formula  symmetry  case  theory  remark  result
AlH2I* → AlH2* + I* on Al/Cu-terminated η2-CuAl(001) (axes b < c < a)  -  -  harmonic transition-state theory on optB88-vdW//rev-vdW-DF2  the same calculation in rev-vdW-DF2 missed its lab check on barriers  200 °C forward rate constant, log10(k/s⁻¹) 11.2; 300 °C forward rate constant, log10(k/s⁻¹) 11.3; 400 °C forward rate constant, log10(k/s⁻¹) 11.5; log10 of the reverse rate constant in s⁻¹ at 300 °C, per site at unit coverages 9.8; log10 of the reactive sticking coefficient at 300 °C 0.0
tetragonal zirconium(IV) oxide  P4_2/nmc, no. 137  Be_Zr defect  r²SCAN with HSE06 band edges  a further charge may be stable  most positive stable charge state 4 e; minimum stable charge q_min -2 e
clean monoclinic HfO2(-111) surface  -  ligand transfer O* + Hacnac → O-H* + acnac* (acnac = 4-iminopent-2-en-2-olate), which hands acnac to a top Hf atom (originally bonded to 6 O), in-plane supercell area: 1.31 nm2  transition-state theory on HSE06-D3(BJ)//r²SCAN+rVV10  not checked against measurements; the barrier may be largely the molecule's release from another site  log10 of the rate coefficient in s⁻¹ for crossing the activation barrier from the adsorbed state, 150 °C 9.5; log10 of the rate coefficient in s⁻¹ for crossing the activation barrier from the adsorbed state, 250 °C 10.1; log10 of the rate coefficient in s⁻¹ for crossing the activation barrier from the adsorbed state, 350 °C 10.6
bare β-Si3N4(0001)  -  surface Si atom (bonded to 3 N, and to N of the adsorbate; 0.3 Å below the adsorbate-free surface's top heavy atom) beside intact adsorbed N2O, coverage 0.67 per nm²  r²SCAN on r²SCAN+rVV10 geometries  the surface is metastable, as it has a lower form  ground-state QTAIM charge of Si 2.97 e; Bader charge of Si with the core hole (hole charge included) 2.75 e
Hf  P63/mmc  Cl trapped at a vacancy  PBEsol on rescaled r²SCAN geometries  not checked against measurements  common logarithm of the vacancy content per matrix atom that puts half of the Cl in Cl–vacancy complexes at 100 °C -15.7; common logarithm of the vacancy content per matrix atom that puts half of the Cl in Cl–vacancy complexes at 400 °C -9.2; common logarithm of the vacancy content per matrix atom that puts half of the Cl in Cl–vacancy complexes at 800 °C -6.2
Mo(110)-(2×1)-O (θ = 1/2, 3-fold hollow sites)  -  C atom (in C3H7O; bonded to 3 H and C; one of 2 alike) of reacted Ti(OiPr)4 (split into C9H21O3Ti (on Mo and O) and C3H7O (on Mo)), coverage = 0.55/nm2  r²SCAN+rVV10  other products may be lower  d_C-H 1.09 Å; C-C bond distance 1.51 Å; perpendicular height above the outermost heavy atom of the adsorbate-free substrate 2.2 Å
a-In-Ga-O (cation ratio In:Ga = 1:1)  -  O atom (bonded to 2 In and 2 Ga; 3.54 Å from the defect) at interstitial H (charge -1; as a hydroxyl; nearest metals Ga at 2.4 Å, Ga at 2.6 Å, Ga at 2.6 Å, In at 2.7 Å and In at 3.4 Å)  LAK on r²SCAN geometries  such values missed their lab check; a learned potential made the glass; metals trap two of the electrons, and in HSE06 such forms are almost never as stable as charge +1  C_Q (e²qQ/h) of ¹⁷O 1.23 MHz
amorphous In-Ga-Zn oxide (In:Ga:Zn = 2:1:1)  -  O atom (bonded to 1 In, 1 Ga and 1 Zn; 2.49 Å from the defect) at interstitial H (charge -1; as a hydroxyl; nearest metals Ga at 2.4 Å, In at 2.5 Å, Ga at 2.7 Å, Zn at 2.7 Å and In at 2.7 Å)  r²SCAN  such values missed their lab check; a learned potential made the glass; metals trap two of the electrons, and in HSE06 such forms are almost never as stable as charge +1; includes a lasting rearrangement of the glass  C_Q (e²qQ/h) of ¹⁷O 5.36 MHz; electric field gradient asymmetry parameter 0.56
a 4-atom Pd cluster on bare cubic TaN(100), distorted  -  lowest form found, unreacted with the surface  RPBE  the same calculation in r2SCAN+rVV10 missed its lab check; this method wrongly makes the bulk metal magnetic; a soft, vacancy-free slab, unlike the real crystal  excess energy per atom relative to the bulk metal 0.38 eV
the gas-phase protolysis ScCp2Cl + HI → ScCpClI + CpH  -  -  ωB97X-D3(BJ)  -  length of the newly formed H–C bond in the second product 1.11 Å; Mayer bond order of the second product's new hydrogen–carbon bond 0.92
CaF2  Fm-3m  Na on Ca's site next to interstitial F, charge 0, Cs symmetry, atom: the defect's F, with 2 F, 1 Na and 1 Ca as neighbours  r²SCAN  the structure may be metastable in r2SCAN; the structure changed as it relaxed  largest principal self-force constant with all other atoms frozen 14.5 eV/Å²; intermediate principal value of the onsite force-constant tensor Φ_ii (all other atoms clamped) 11.4 eV/Å²; on-site IFC (softest axis, other atoms fixed) 3.48 eV/Å²
pristine Co(0001)  -  ordered monolayer of the alcohol C18H38O (R-OH → RO* + ½ H2, R = octadecyl), 3.81 molecules per square nanometre, with 1 in the computational cell  rev-vdW-DF2  not checked against measurements; uncertain by about 0.2 μB  adsorption-induced change in the spin magnetic moment of the ferromagnetic slab 0.1 μB per molecule
hafnon (hafnium(IV) silicate)  -  P_Si–Ti_Hf center, charge 0, spin 1/2, about C2v symmetry, nucleus: O with 1 Si at 1.63 Å, 1 Ti at 2.09 Å and 1 Hf at 2.21 Å, 2.09 Å from the atom with the most spin, mean of 2 alike  PBEsol on HSE06 geometries  -  a_iso(¹⁷O) 6.59 MHz; ¹⁷O anisotropic HFCC A_aniso (A∥ = A_iso + 2A_aniso) -1.29 MHz; net unpaired spin inside the atomic Voronoi polyhedron 0.016 electrons
cubic scandium sesquioxide  Ia-3, no. 206  Mg_Sc defect, scandium site having 6 oxygen neighbours, mean distance 2.12 Å, excess of spin-up over spin-down worth 2 μB at charge +1 and 1 μB at charge 0  HSE06  the same atoms are lower as another defect; the host itself traps this carrier about as well  ε(+1/0) − E_v 0.52 eV; E_c − ε(+1/0) 5.19 eV
Cl/Ge(110)  -  reaction Ge2H6(g) + Cl* → GeH3* + GeH3Cl(g) (exchange with a surface group; the two bonds swap partners) at a surface Ge atom, 1.36 nm² simulation cell  rev-vdW-DF2//r²SCAN+rVV10  not checked against measurements; includes the strain of a crowded layer  ΔE_ads before reaction (negative if bound) -0.36 eV; reaction energy ΔE, separated reactants → separated products, at the most favorable site found -0.56 eV
rearranged amorphous SiO2 with F  -  one impact of a neutral 25 eV F atom, normal impact, in-plane distance from the aim point 0.56 Å for F (depth 1.4 Å) and 0.92 Å for Si (depth 2.3 Å), sample at 0 K, depths referenced to the topmost host atom, negative outward  r²SCAN molecular dynamics  the slab is thin for this impact; one trajectory, not a mean; a learned potential made the glass  instantaneous penetration depth of the projectile at 41.7 fs 1.36 Å; instantaneous penetration depth of the projectile at 100.2 fs 1.76 Å; instantaneous penetration depth of the projectile at 143.5 fs 1.08 Å; instantaneous penetration depth of the projectile at 160.8 fs 1.00 Å; instantaneous penetration depth of the projectile at 220.7 fs 1.12 Å
bare α-Al2O3 (0001) substrate  -  F atom (bonded to Al of the surface; F-surface Al 1.66 Å) of the adsorbed product of the step WF5* → WF4* + F* (earlier: WF6 dissociates at its bond to F), coverage = 0.73/nm2  r²SCAN on r²SCAN+rVV10 geometries  the product may have lower forms  ground-state QTAIM charge of F -0.86 e; Bader charge of F with the core hole (hole charge included) 0.02 e; increase in the adsorbate's Bader electron population with the core hole (an overestimate of the charge transfer) 0.11
gas-phase reaction of RhH(CO)3 with CH3OH giving the oxidative-addition product RhH2(CH3O)(CO)3  -  -  ωB97X-D3(BJ)  -  entropy of activation at 298 K and 1 bar (singlet pathway, from separated reactants) -161.0 J/(mol K); ΔE_ZPE (singlet TS minus separated reactants) -5.5 kJ/mol
a-In-Zn-O (cation ratio In:Zn = 1:5)  -  O atom (of a hydroxyl; neighbours Zn at 2.04 Å (which has 4 O), Zn at 2.05 Å (4 O), In at 2.14 Å (5 O); H at 0.979 Å; 0.98 Å from the defect) at interstitial H (charge +1; as a hydroxyl; nearest metals In at 2.5 Å, Zn at 2.5 Å, Zn at 2.6 Å, Zn at 2.8 Å and Zn at 2.8 Å), 1 eV smearing, energy calibration from the experimental ZnO peak position  LAK with a full core hole on r²SCAN geometries  not checked against measurements; a learned potential made the glass; includes a lasting rearrangement of the glass  peak absorption cross section at the oxygen K edge (1st peak out of 2) 0.97 Mb; O K-edge XANES peak height (absolute cross section, 2nd of 2 peaks) 1.64 Mb
Ti adatom on Al(110)  -  -  r²SCAN+rVV10  this method missed its lab check on metal adatoms; the adatom is metastable, as it's lower once it enters or rearranges the surface  adsorption energy relative to the free atom (negative = bound) -4.088 eV
Hf2=O• dangling bond near the a-HfO2/1L MoS2 interface  -  z = 1.2 Å into amorphous HfO2, with z = 0 at interface 2  TASK  one site in one model; shallow levels aren't counted; the defect moves or rebonds away from this site  ground-state charge for an electron chemical potential at the VBM of monolayer MoS2 1 e; q_stable (E_F = E_CBM of monolayer MoS2) -1 e
H-terminated 4H-SiC(000-1) (one H per top C) with 12.2 H per nm² replaced by F  -  in-plane supercell area: 0.98 nm2  r²SCAN+rVV10  a rebuilt layer, which a real surface needn't reach; on the hexagonally stacked one of this polytype's two terraces  mean atoms-in-molecules (AIM) charge by Bader partitioning for added F with Si coordination number 1 -0.85 e; ⟨d(F–Si)⟩ for added F bonded to 1 Si 1.582 Å
amorphous GeSe2  -  reaction Se-Se + HCl → Se-Cl + H-Se of one molecule with one Se-Se bond, at one 2.44 Å bond picked as typical, with the attacked Se bonded to 1 Ge and 1 Se, and the leaving Se to 1 Ge and 1 Se at an angle of 93° to the bond  r²SCAN on r²SCAN+rVV10 geometries  not checked against measurements; a learned potential made the glass  energy of the pre-reaction complex relative to the gas-phase molecule and the bare glass -0.23 eV
wurtzite GaN  P63mc  interstitial W, charge +1, spin 1/2, about Cs symmetry, nucleus: Ga with 4 N at 1.89 to 1.98 Å and 1 W at 2.71 Å, 2.71 Å from the atom with the most spin  DD-PBE0 on HSE06 geometries  -  net unpaired spin inside the atomic Voronoi polyhedron 0.019 electrons
diamond(100)-(2×1), with one H on each dimer atom, after replacing 1.0 H per nm² by Br  -  reaction H(surface) + HBr(g) → Br(surface) + H2(g), in-plane supercell area: 1.01 nm2  RPBE//r²SCAN+rVV10  r2SCAN+rVV10 missed its lab check on metals  mean differential reaction energy over the range from zero to this coverage 0.92 eV
Pmc21 MgZnO2 doped with 1.3×10^21 cm^-3 Ge on Mg sites (6.25% substitution)  -  non-SOC calculation, ordered alloy host at its undoped r2SCAN lattice constants, periodic neutral impurity array  TASK on r²SCAN geometries  not checked against measurements; the valence band edge is ill-defined  computed ⟨E⟩ − E_VBM of the Ge s gap level 1.58 eV; computed onset of the Ge s impurity band in the band gap, measured from the valence band top 1.48 eV; computed top of the Ge s level in the gap above the valence band edge 1.60 eV; electron filling of the in-gap Ge s impurity band 100 %; Ge site projection of the Ge s impurity level in the gap 31 %
intermediate in the gas-phase formation of GaH2F and BH2F from GaHF2 and BH3 via ligand exchange  -  singlet state, old and new bonds both present  ωB97X-D3(BJ)  -  entropy difference ΔS vs. free reactants (298 K, 1 bar) -137.9 J/(mol K); internuclear distance R(Ga–B) of the additional bond between the two reactant fragments 2.35 Å; Mayer bond order of the additional Ga–B bond between the two reactants 0.20; sum of Hirshfeld charges on the atoms of the first reactant 0.11 e
gaseous Nb(O)H(OiPr)2  -  name: hydridodiisopropoxooxoniobium  ωB97M-V//ωB97X-D3(BJ)  -  contribution of oxygen 2p atomic orbitals to the molecular orbital that loses an electron on vertical ionization 69 %; contribution of carbon 2p atomic orbitals to the molecular orbital that loses an electron on vertical ionization 19 %; contribution of hydrogen 1s atomic orbitals to the molecular orbital that loses an electron on vertical ionization 8 %; RMS radius of the orbital vacated by vertical ionization 2.3 Å
Si(100)-(2×1) passivated with one I per dimer atom (two per dimer)  -  etch step (*Si)2(*SiI)SiI + Br(g) → (*Si)2SiIBr + *SiI• (Br• breaking the Si-Si dimer bond), in-plane supercell area: 1.18 nm2  RPBE//r²SCAN+rVV10  not checked against measurements; includes the strain of a crowded layer; without the halogen atom's spin-orbit coupling  adsorption energy of the reactant in the initial state, negative when bound -0.52 eV
the gas-phase protolysis GeCl3NH2 + NH3 → GeCl2(NH2)2 + HCl  -  -  transition-state theory with Eckart tunneling on PW6B95-D3(BJ)//ωB97X-D3(BJ)  the same calculation in ωB97M-V missed its lab check on rates  log10 of the high-pressure-limit rate constant (cm³ molecule⁻¹ s⁻¹) at 100 °C -19.9; log10 of the high-pressure-limit rate constant (cm³ molecule⁻¹ s⁻¹) at 200 °C -18.7; log10 of the high-pressure-limit rate constant (cm³ molecule⁻¹ s⁻¹) at 300 °C -17.8; log10 of the high-pressure-limit rate constant (cm³ molecule⁻¹ s⁻¹) at 400 °C -17.3
Y dissolved interstitially in a-SiCN:H with 21% H  -  mean over the most stable site of each cell  r²SCAN  not checked against measurements; the glass is a bond-switching model; the guest binds to a flaw of the glass in some cells; charge or spin leaves the guest in some cells  ε(+3/+2) − E_v 0.54 eV; ε(+2/+1) − E_v 0.68 eV
Ca-doped InP (F-43m, 6.1×10²⁰ cm⁻³, 3.12% of In sites substituted)  -  without spin-orbit coupling, r2SCAN+rVV10 cell size and shape kept as before doping, periodically spaced neutral dopants  TASK on r²SCAN geometries  not checked against measurements  valence band maximum relative to the Fermi level 0.152 eV; height of the conduction-band minimum (CBM) above the Fermi energy 2.014 eV